{"formula": "Nb2VC", "sg": "P63/mmc", "xc": "SevenNet-l3i5 (machine-learned potential)", "bulk modulus [GPa]": 173}
{"formula": "Ca3Fe2O4Cl2", "sg": "I4/mmm", "xc": "PBEsol", "lowest optical phonon at the zone centre (negative if imaginary) [cm⁻¹]": 101.6}